First-principles data

formula & symmetry & case & theory & electron effective mass [m₀] \\
\hline
GeSi3O8 & P-4 & +2% uniaxial strain along [100] & GLLB-SC & 0.69 \\